At the ωB97X-D3(BJ) level, gaseous SnH3(OiPr) (name: trihydrido(isopropoxo)tin) shows a distance from the tin centre to a ligand hydrogen atom of 1.707 angstrom, a distance between Sn and O of 1.963 angstrom, a smallest H–Sn–H bond angle of 111 deg, a maximum H-Sn-H angle of 113 deg, a narrowest H–Sn–O angle of 104 deg and a widest H–Sn–O angle of 109 deg.
At the ωB97X-D3(BJ) level, gaseous SnH2(CF3)⁻ (singlet, anion of: dihydrido(trifluoromethyl)tin) shows a distance from the tin centre to a ligand hydrogen atom of 1.781 angstrom, a distance between Sn and C of 2.285 angstrom, a C–Sn–H valence angle of 91 deg and a bond angle ∠(H–Sn–H) of 93 deg.
At the ωB97X-D3(BJ) level, gaseous SnH3Me⁺ (doublet, cation of: trihydrido(methyl)tin) shows a distance from the tin centre to a ligand hydrogen atom of 1.680 angstrom, a distance between Sn and C of 2.517 angstrom, a C–Sn–H valence angle of 96 deg and a bond angle ∠(H–Sn–H) of 119 deg.
According to ωB97X-D3(BJ), gaseous SnH(OMe) (name: hydrido(methoxo)tin) has a distance from the tin centre to a ligand hydrogen atom of 1.784 angstrom, a distance between Sn and O of 1.964 angstrom and a H–Sn–O valence angle of 94 deg.
According to ωB97X-D3(BJ), gaseous SnH3(OH)⁺ (doublet, cation of: trihydrido(hydroxo)tin) has a distance from the tin centre to a ligand hydrogen atom of 1.679 angstrom, a distance between Sn and O of 2.245 angstrom, a smallest H–Sn–H bond angle of 119 deg, a maximum H-Sn-H angle of 120 deg, a narrowest H–Sn–O angle of 91 deg and a widest H–Sn–O angle of 99 deg.
At the PBE0-D3(BJ) level, gaseous SnH2I2 shows a Sn-H bond length (central atom to ligand) of 1.702 angstrom, a Sn-I bond length (central atom to ligand) of 2.676 angstrom, a q$_{IAO}$ of the central Sn of 0.66 e and a Bader partial charge on the Sn centre of 1.40 e.
According to ωB97X-D3(BJ), gaseous SnH2Ph⁻ (singlet, anion of: dihydrido(phenyl)tin) has a distance from the tin centre to a ligand hydrogen atom of 1.790 angstrom, a distance from the tin centre to a ligand carbon atom of 2.226 angstrom, a narrowest C–Sn–H angle of 93 deg, a widest C–Sn–H angle of 94 deg and a bond angle ∠(H–Sn–H) of 93 deg.
According to ωB97X-D3(BJ), gaseous SnH3(NEt2)⁺ (doublet, cation of: (diethylamido)trihydridotin) has a distance from the tin centre to a ligand hydrogen atom of 1.684 angstrom, a distance between Sn and N of 2.158 angstrom, a smallest H–Sn–H bond angle of 116 deg, a maximum H-Sn-H angle of 117 deg, a narrowest H–Sn–N angle of 99 deg and a widest H–Sn–N angle of 103 deg.
At the ωB97X-D3(BJ) level, gaseous SnH2(PH3) (name: dihydrido(phosphine)tin) shows a distance from the tin centre to a ligand hydrogen atom of 1.768 angstrom, a distance between Sn and P of 2.653 angstrom, a bond angle ∠(H–Sn–H) of 92 deg and a H–Sn–P valence angle of 81 deg.
At the ωB97X-D3(BJ) level, gaseous SnH2(NMe2)2 (name: bis(dimethylamido)dihydridotin) shows a distance from the tin centre to a ligand hydrogen atom of 1.712 angstrom, a distance from the tin centre to a ligand nitrogen atom of 2.010 angstrom, a bond angle ∠(H–Sn–H) of 113 deg, a narrowest H–Sn–N angle of 105 deg, a widest H–Sn–N angle of 116 deg and a bond angle ∠(N–Sn–N) of 102 deg.
At the PBE0-D3(BJ) level, gaseous SnH3(OSiMe3) shows a Sn-H bond length (central atom to ligand) of 1.710 angstrom, a Sn-O bond length (central atom to ligand) of 1.957 angstrom, a q$_{IAO}$ of the central Sn of 0.95 e and a Bader partial charge on the Sn centre of 1.70 e.
At the ωB97X-D3(BJ) level, gaseous SnH3(SMe) (name: trihydrido(methanethiolato)tin) shows a distance from the tin centre to a ligand hydrogen atom of 1.696 angstrom, a distance between Sn and S of 2.374 angstrom, a smallest H–Sn–H bond angle of 109 deg, a maximum H-Sn-H angle of 111 deg, a narrowest H–Sn–S angle of 108 deg and a widest H–Sn–S angle of 109 deg.
At the ωB97X-D3(BJ) level, gaseous SnHCl3 (name: trichlorohydridotin) shows a distance between Sn and H of 1.683 angstrom, a distance from the tin centre to a ligand chlorine atom of 2.289 angstrom, a bond angle ∠(Cl–Sn–Cl) of 107 deg and a Cl–Sn–H valence angle of 111 deg.
According to ωB97X-D3(BJ), gaseous SnH2Et⁺ (singlet, cation of: ethyldihydridotin) has a distance from the tin centre to a ligand hydrogen atom of 1.688 angstrom, a distance from the tin centre to a ligand carbon atom of 2.105 angstrom, a narrowest C–Sn–H angle of 121 deg, a widest C–Sn–H angle of 123 deg and a bond angle ∠(H–Sn–H) of 116 deg.
At the PBE0-D3(BJ) level, gaseous SnH (remark: spin-orbit coupling is treated only roughly) shows a Sn-H bond length (central atom to ligand) of 1.779 angstrom, a q$_{IAO}$ of the central Sn of 0.16 e and a Bader partial charge on the Sn centre of 0.43 e.
According to ωB97X-D3(BJ), gaseous SnHF⁻ (doublet, anion of: fluorohydridotin) has a distance between Sn and H of 1.806 angstrom, a distance between Sn and F of 2.039 angstrom and a F–Sn–H valence angle of 93 deg.
According to PBE0-D3(BJ), gaseous SnH2Br2 has a Sn-H bond length (central atom to ligand) of 1.699 angstrom, a Sn-Br bond length (central atom to ligand) of 2.466 angstrom, a q$_{IAO}$ of the central Sn of 0.88 e and a Bader partial charge on the Sn centre of 1.60 e.
At the PBE0-D3(BJ) level, gaseous SnH2(NHMe2) shows a Sn-H bond length (central atom to ligand) of 1.783 angstrom, a Sn-N bond length (central atom to ligand) of 2.358 angstrom, a q$_{IAO}$ of the central Sn of 0.13 e and a Bader partial charge on the Sn centre of 0.79 e.
According to ωB97X-D3(BJ), gaseous SnH2I⁺ (singlet, cation of: dihydridoiodotin) has a distance from the tin centre to a ligand hydrogen atom of 1.679 angstrom, a distance between Sn and I of 2.530 angstrom, a bond angle ∠(H–Sn–H) of 123 deg and a H–Sn–I valence angle of 118 deg.
At the ωB97X-D3(BJ) level, gaseous SnHEt2⁻ (singlet, anion of: diethylhydridotin) shows a distance from the tin centre to a ligand hydrogen atom of 1.806 angstrom, a distance from the tin centre to a ligand carbon atom of 2.235 angstrom, a bond angle ∠(C–Sn–C) of 95 deg, a narrowest C–Sn–H angle of 94 deg and a widest C–Sn–H angle of 95 deg.
According to ωB97X-D3(BJ), gaseous SnHEt3 (name: triethylhydridotin) has a distance from the tin centre to a ligand hydrogen atom of 1.719 angstrom, a distance from the tin centre to a ligand carbon atom of 2.142 angstrom, a smallest C–Sn–C bond angle of 108 deg, a maximum C-Sn-C angle of 110 deg, a narrowest C–Sn–H angle of 109 deg and a widest C–Sn–H angle of 111 deg.
At the ωB97X-D3(BJ) level, gaseous SnH(CF3)⁻ (doublet, anion of: hydrido(trifluoromethyl)tin) shows a distance between Sn and H of 1.787 angstrom, a distance between Sn and C of 2.293 angstrom and a C–Sn–H valence angle of 89 deg.
According to ωB97X-D3(BJ), gaseous SnHI⁺ (doublet, cation of: hydridoiodotin) has a distance between Sn and H of 1.734 angstrom, a distance between Sn and I of 2.554 angstrom and a H–Sn–I valence angle of 117 deg.
According to ωB97X-D3(BJ), gaseous SnH2(OMe2)⁺ (doublet, cation of: (dimethyl ether)dihydridotin) has a distance from the tin centre to a ligand hydrogen atom of 1.706 angstrom, a distance between Sn and O of 2.148 angstrom, a bond angle ∠(H–Sn–H) of 119 deg and a H–Sn–O valence angle of 96 deg.
According to PBE0-D3(BJ), gaseous SnH2Me2 has a Sn-H bond length (central atom to ligand) of 1.716 angstrom, a Sn-C bond length (central atom to ligand) of 2.144 angstrom, a q$_{IAO}$ of the central Sn of 0.87 e and a Bader partial charge on the Sn centre of 1.49 e.
According to PBE0-D3(BJ), gaseous SnH2(NH3) has a Sn-H bond length (central atom to ligand) of 1.781 angstrom, a Sn-N bond length (central atom to ligand) of 2.390 angstrom, a q$_{IAO}$ of the central Sn of 0.14 e and a Bader partial charge on the Sn centre of 0.79 e.
At the ωB97X-D3(BJ) level, gaseous SnH3I⁺ (doublet, cation of: trihydridoiodotin) shows a distance from the tin centre to a ligand hydrogen atom of 1.679 angstrom, a distance between Sn and I of 2.832 angstrom, a smallest H–Sn–H bond angle of 118 deg, a maximum H-Sn-H angle of 119 deg, a narrowest H–Sn–I angle of 95 deg and a widest H–Sn–I angle of 100 deg.
According to PBE0-D3(BJ), gaseous SnH3Br has a Sn-H bond length (central atom to ligand) of 1.702 angstrom, a Sn-Br bond length (central atom to ligand) of 2.482 angstrom, a q$_{IAO}$ of the central Sn of 0.74 e and a Bader partial charge on the Sn centre of 1.50 e.
At the ωB97X-D3(BJ) level, gaseous SnHEt⁻ (doublet, anion of: ethylhydridotin) shows a distance from the tin centre to a ligand hydrogen atom of 1.805 angstrom, a distance from the tin centre to a ligand carbon atom of 2.240 angstrom and a C–Sn–H valence angle of 92 deg.